Calculated properties

HfAs in P4/nmm; WC; computed bandgap 0.00 eV
InGaSTe in Pm, +2% equibiaxial strain in (001); GGA-PBEsol (remark: without LO-TO splitting); maximum zone-center phonon frequency (no LO-TO splitting) 319 cm⁻¹
ε-Bi2O3, +1.5% equibiaxial strain in (100); GGA-PBEsol (remark: without LO-TO splitting); maximum zone-center phonon frequency (no LO-TO splitting) 581 cm⁻¹
NaLiTa2S4 in P-3m1, -1.5% (0001) biaxial strain, out-of-plane dimension fixed; HSE (remark: without LO-TO splitting); maximum zone-center phonon frequency (no LO-TO splitting) 449 cm⁻¹